DFT results

| compound | case | functional | remark | result |
|---|---|---|---|---|
| decomposition of surface-bound NHNH to surface-bound NHN and hydrogen adatom on Mo(110) | - | harmonic transition-state theory on rev-vdW-DF2 | this method missed its lab check on barriers | log10 of the forward rate constant in s⁻¹ (200 °C) 2.8; log10 of the forward rate constant in s⁻¹ (300 °C) 4.7; log10 of the forward rate constant in s⁻¹ (400 °C) 6.0; log10 of the backward rate constant in s⁻¹ (300 °C, per site at unit coverages) -0.8; log10 of the reaction probability per collision from the gas (300 °C) 0.0 |
| splitting of surface-bound Mo(NH)Cl into surface-bound MoNCl and one hydrogen adatom on the (001) face of beta-Mo2N terminated by molybdenum and nitrogen | - | harmonic transition-state theory on optB88-vdW//rev-vdW-DF2 | the same calculation in rev-vdW-DF2 missed its lab check on barriers | log10 of the forward rate constant in s⁻¹ (200 °C) 2.5; log10 of the forward rate constant in s⁻¹ (300 °C) 4.3; log10 of the forward rate constant in s⁻¹ (400 °C) 5.6; log10 of the backward rate constant in s⁻¹ (300 °C, per site at unit coverages) 3.8 |
| reaction Sc(CH3CH(CH2)CH3)I2* → Sc(CH3C(CH2)CH3)I2* + H* on Al/Sc-terminated Al3Sc(111) | - | harmonic transition-state theory on r2SCAN+rVV10//rev-vdW-DF2 | the same calculation in rev-vdW-DF2 missed its lab check on barriers; the barrier may be too low, as DFT didn't follow the whole path | log10 of the forward rate constant in s⁻¹ (200 °C) 7.0; log10 of the forward rate constant in s⁻¹ (300 °C) 8.0; log10 of the forward rate constant in s⁻¹ (400 °C) 8.8; log10 of the backward rate constant in s⁻¹ (300 °C, per site at unit coverages) 6.2 |
| reaction RhCp(CO)2* → Rh(CO)2* + (Cp)* on Rh(111) precovered with 3.8 NH per nm² | 1.57 nm² surface supercell | harmonic transition-state theory on optB88-vdW//rev-vdW-DF2 | the same calculation in rev-vdW-DF2 missed its lab check on clean surfaces' barriers; DFT didn't follow the whole path; may be too fast, as any rise to the separated fragments isn't counted | log10 of the forward rate constant in s⁻¹ (200 °C) 7.6; log10 of the forward rate constant in s⁻¹ (300 °C) 8.4; log10 of the forward rate constant in s⁻¹ (400 °C) 9.1; log10 of the reaction probability per collision from the gas (300 °C, if the layer doesn't block it) 0.0 |
| the reaction Ti(NH2)I2* → Ti(NH)I2* + H* on N/Ti-terminated TiN(100) | - | harmonic transition-state theory on RPBE//rev-vdW-DF2 | - | log10 of the forward rate constant in s⁻¹ (200 °C) 3.4; log10 of the forward rate constant in s⁻¹ (300 °C) 5.1; log10 of the forward rate constant in s⁻¹ (400 °C) 6.2; log10 of the backward rate constant in s⁻¹ (300 °C, per site at unit coverages) 6.5 |
| decomposition of surface-bound CH3CO to surface-bound CH2CO and hydrogen adatom on Ru(10-15) | - | harmonic transition-state theory on rev-vdW-DF2 | this method missed its lab check on barriers | log10 of the forward rate constant in s⁻¹ (200 °C) 9.5; log10 of the forward rate constant in s⁻¹ (300 °C) 10.0; log10 of the forward rate constant in s⁻¹ (400 °C) 10.4; log10 of the backward rate constant in s⁻¹ (300 °C, per site at unit coverages) 7.2 |
| the reaction CO2* → CO* + O* on Ni/Si-terminated NiSi(010) (axes b < a < c) | - | harmonic transition-state theory on optB88-vdW//rev-vdW-DF2 | the same calculation in rev-vdW-DF2 missed its lab check on barriers | log10 of the forward rate constant in s⁻¹ (200 °C) 8.3; log10 of the forward rate constant in s⁻¹ (300 °C) 9.2; log10 of the forward rate constant in s⁻¹ (400 °C) 9.9; log10 of the backward rate constant in s⁻¹ (300 °C, per site at unit coverages) 1.9; log10 of the reaction probability per collision from the gas (300 °C) 0.0 |
| the reaction Ti(C6H6)2* → Ti(C6H6)* + C6H6* on Si-terminated C54-TiSi2(111) precovered with 17.6 Si per nm² | 1.82 nm² cell | harmonic transition-state theory on optB88-vdW//rev-vdW-DF2 | the same calculation in rev-vdW-DF2 missed its lab check on clean surfaces' barriers; the layer is metastable; DFT didn't follow the whole path | log10 of the forward rate constant in s⁻¹ (200 °C) 4.8; log10 of the forward rate constant in s⁻¹ (300 °C) 6.4; log10 of the forward rate constant in s⁻¹ (400 °C) 7.6; log10 of the reaction probability per collision from the gas (300 °C) -0.2 |